crystal  symmetry  case  theory  result
Fe$_3$HfSb$_2$Ti  Cm, No. 8  Cm order  DFT (r2SCAN)  directional harmonic mean hole mass ⟨1/m$_h$*⟩⁻¹ 0.571 m0; relative energy vs. R3m ordering 10.89 meV per atom
Li3Y3Pd2PtSi3  Cm  Cm order  SOGGA11  directional harmonic mean hole mass ⟨1/m$_h$*⟩⁻¹ 0.263 m0; relative energy vs. Imm2 ordering 0.004 meV per atom